{"compound": "gaseous CH3C(O)OCH2", "method": "ωB97M-V//ωB97X-D3(BJ)", "remark": "not checked against measurements; a structure keeps a stray imaginary mode", "adiabatic electron affinity [eV]": 0.55}
{"compound": "gaseous Ru(NMe2)2", "system": "name: bis(dimethylamido)ruthenium", "method": "B2GP-PLYP-D3(BJ)//ωB97X-D3(BJ)", "remark": "not checked against measurements; a ground state's spin is unsure", "adiabatic electron affinity [eV]": 0.85, "anion vertical detachment energy [eV]": 1.24}